DFT results

We ran transition-state theory on optB88-vdW//r2SCAN+rVV10 (no better than guessing on published processes) on the initial uptake of tricarbonyl(trimethylenemethane)ruthenium after the inhibitor acetic acid (100 Pa; a layer with a one-molecule gap in each cell wherever it stays) on bare Ru(0001) as against amorphous SiO2 with 4.1 × 10¹⁴ OH/cm² (precursor at 10 Pa) (remark: r2SCAN+rVV10 missed its lab check on sticking probabilities; first steps on ideal surfaces, not a film's selectivity; one patch of a glass that a learned potential made; the reference surface relaxed to a lower form; the slab has a lower form; this approach missed its lab check on selectivity; uptake on Ru(0001) is rough) and found that its orders of magnitude by which uptake on Ru(0001) is faster than on SiO2 at 150 °C is -13.7.